DFT results

Formula, Space group, Case, Method, Remark, Result
"amorphous multicomponent oxide with In, Ga and Zn cations in a mole ratio of 1:3:6", -, "O atom (of a hydroxyl; neighbours Zn at 2.08 Å (which has 5 O), Zn at 2.15 Å (5 O), In at 2.32 Å (6 O); H at 0.966 Å; 0.97 Å from the defect) at interstitial H (charge +1; as a hydroxyl; nearest metals Zn at 2.5 Å, Zn at 2.5 Å, Zn at 2.5 Å, In at 2.6 Å and Zn at 3.1 Å), 1 eV smearing, energy calibration from the experimental ZnO peak position", r²SCAN with half a core hole, not checked against measurements; a learned potential made the glass, "O K-edge XANES peak height (absolute cross section, peak 1 of 3) 1.30 Mb; O K-edge XAS intensity at the top of peak 2 of 3 (as a cross section) 0.75 Mb; O K-edge XAS peak height (absolute cross section, 3rd of 3 peaks) 0.95 Mb"
one H2 molecule on free-standing pristine monolayer InSe, -, -, HSE06-D3(BJ) on r²SCAN+rVV10 geometries, "r2SCAN+rVV10 missed its lab check on the few such cases measured; partly strain, at r2SCAN+rVV10's lattice constant", permeation transition-state energy relative to the gas phase 1.61 eV; permeation barrier from the physisorbed state 1.68 eV; energy needed to climb from the intrapore minimum to the highest point on the way through 1.13 eV
the reaction Ta(CO)3* → Ta(CO)2* + CO* on Al-terminated Al3Ta(110), -, -, rev-vdW-DF2, this method missed its lab check, forward activation barrier from the adsorbed reactant 1.48 eV
dissociative electron attachment to gas-phase Co(O)H2 yielding Co(O)H⁻ + H, -, -, CCSD(T)//ωB97X-D3(BJ), "not checked against measurements; some of this molecule's thresholds have a large triples correction; spin-contaminated; a species has a lower, rearranged form; the neutral has a lower form", thermochemical reaction threshold ΔE(0 K) -0.64 eV
"InGaZnO4 (amorphous, low density, 5.24 g/cm³)", -, "O atom (bonded to 1 In and 2 Ga; to 2 In and 2 Ga without the defect; 2.92 Å from the defect) at an O vacancy holding two H (charge +2; as one H on metal and a hydroxyl; the missing O was bonded to 2 In and 2 Zn; nearest metals Zn at 1.9 Å, Zn at 2.0 Å, In at 2.3 Å, In at 2.7 Å and Ga at 3.5 Å)", r2SCAN meta-GGA, "not checked against measurements; a learned potential made the glass; without the cell's charged background, about 0.2 eV higher per unit of positive charge; with the core hole its sign may differ", initial-state oxygen 1s core-electron binding energy minus its mean value in the film without defects 0.44 eV; initial-state chemical shift of the O 1s XPS binding energy from the same atom's defect-free value -0.12 eV
V_Ru in a-Ru50Zr50, -, site-averaged, RPBE on r²SCAN geometries, not checked against measurements; a learned potential made the glass; sites were chosen for an easy hop of the host's atom, vacancy migration barrier via a neighboring Ru atom 0.94 eV
single adatom of Mo on W(110) with one quarter of its top-layer sites taken by Pt, -, -, transition-state theory on RPBE with r²SCAN+rVV10's prefactor, "not checked against measurements; the added element's arrangement is assumed; the prefactor is assumed, and may be tenfold off", rate per path of the adatom exchange mechanism with a surface-layer atom at 25 °C 0.00039 s⁻¹; rate per path of the adatom exchange mechanism with a surface-layer atom at 100 °C 0.60 s⁻¹; rate per path of the adatom exchange mechanism with a surface-layer atom at 250 °C 2600 s⁻¹; rate per path of the adatom exchange mechanism with a surface-layer atom at 400 °C 270000 s⁻¹
the aqueous cleavage of the Ge-N bond of Ge(OH)3-NHGe(OH)3 (a cluster model of the oxidised surface of a nitride of Ge) by OH⁻, -, "3 further explicit waters, etchant at 1 mol/L, associative path", ωB97M-V/SMD//B3LYP-D4, this method missed its lab check, "ΔE‡_elec(gas) contribution to ΔG‡ (25 °C) 50.4 kJ mol⁻¹; solvation contribution to the Gibbs free energy of activation (implicit solvent, 25 °C) -8.2 kJ mol⁻¹; contribution of the zero-point energy change to the free energy of activation at 25 °C -14.0 kJ mol⁻¹; thermal enthalpy term in the activation free energy at 25 °C -1.6 kJ mol⁻¹; −TΔS contribution to ΔG‡ at 25 °C 2.1 kJ mol⁻¹"
bare (111) facet of bixbyite-structured In2O3, -, "ligand transfer O* + CCl4 → O-CCl3* + Cl*, which hands Cl to a top In atom (originally bonded to 5 O), cell area 1.78 nm²", r²SCAN+rVV10, -, "difference in zero-point energy between the transition state and the adsorbed state (TS minus adsorbed) -0.02 eV; zero-point correction to the apparent activation barrier, measured from the separated reactants 0.00 eV; zero-point vibrational energy correction to the adsorption energy before reaction 0.02 eV"
gas-phase protolysis Ru(CH3)Cp(CO)2 + HI → RuCpI(CO)2 + CH4, -, -, ωB97X-D3(BJ), -, "Ru–C bond distance (reacting bond, first reactant) 2.12 angstrom; Mayer bond order (MBO) of the reactive Ru–C bond in the first reactant 0.94; Ru Hirshfeld charge (first reactant) 0.33 e; H–I interatomic distance for the bond undergoing reaction in the second reactant 1.61 angstrom; Mayer bond order of the reacting H-I bond in the second reactant 0.99"
alpha-quartz SiO2, P3221, "K-B pair (K(i)–B(Si)), charge 0, C1 symmetry, atom: the defect's B, with 4 O as neighbours", r2SCAN meta-GGA, the structure may be metastable in r2SCAN, highest local vibrational mode (LVM) frequency with only this atom allowed to move 961 cm-1; middle principal Einstein frequency of the atom with the rest of the lattice held fixed 829 cm-1; lowest vibrational wavenumber from the single-atom partial Hessian (all other atoms frozen) 721 cm-1
amorphous HfO2 with 6.7 OH groups/nm², -, "F atom (in C5HF6O2; bonded to C; one of 6 alike) of reacted hexafluoroacetylacetone (enol) (split into C5HF6O2 (on Hf) and H (on O)), θ = 0.84 nm⁻²", r²SCAN ΔSCF on r²SCAN+rVV10 geometries, "its lab check passed, but had no case like this; one small patch, and a learned potential made the glass; other products may be lower", "F 1s core ionization energy (relative to the vacuum level of the surface with no adsorbate, calibrated using one experimental peak) 692.73 eV"
"Mo (110), bare", -, "bis(cyclopentadienyl)dihydridomolybdenum adsorbed on a full inhibitor layer of acetic acid (bound by AcOH → C2H3O* + O* + ½ H2; 3.9 per nm²), less one molecule per cell,, supercell area of 1.54 nm²", rev-vdW-DF2//r²SCAN+rVV10, not checked against measurements, molecular adsorption energy (negative if bound) -0.99 eV
amorphous In-Ga-Zn oxide (In:Ga:Zn = 2:2:1), -, "O atom (bonded to 1 In and 2 Ga at 1.82 to 2.20 Å), defect-free, quenched sample 1", r2SCAN meta-GGA, such values missed their lab check; a learned potential made the glass, NQCC C_Q for ¹⁷O 5.58 MHz; electric field gradient asymmetry parameter 0.56
LaTiGe3, P63/mmc, crystal structure from r2SCAN, r²SCAN + SOC + Boltzmann transport with a constant mean free path, the same calculation in r2SCAN missed its lab check, single-band carrier concentration at 295 K from the absolute value of the mean R_H 1.05 ×10²² cm⁻³; 295 K Hall mobility per nm of MFP 1.76 cm²/(V s)
the reaction Ru(CH2CHCHCH2)(PhEt)* → Ru(CH2CHCHCH)(PhEt)* + H* on Ru(10-11), -, PhEt: ethylbenzene, harmonic transition-state theory on optB88-vdW//rev-vdW-DF2, "the same calculation in rev-vdW-DF2 missed its lab check on barriers; the barrier may be far too high, as the path may not begin at the reactant's lowest pose", log10 k_fwd (s⁻¹) at 200 °C 5.6; log10 k_fwd (s⁻¹) at 300 °C 7.1; log10 k_fwd (s⁻¹) at 400 °C 8.1; log10 of the backward rate constant in site⁻¹ s⁻¹ at 300 °C and unit coverages 6.2; log10 of the reaction probability per gas-surface collision at 300 °C 0.0